DFT results

formula & space group & functional & remark & energy relative to the Fd-3m structure [meV/atom] \\
\hline
magnesium aluminum oxide & R3m & GGA-PBEsol & - & 51.95 \\
dititanium carbide & P-3m1 & WC & doubtful: it includes the strain energy of another functional's geometry & 54.77 \\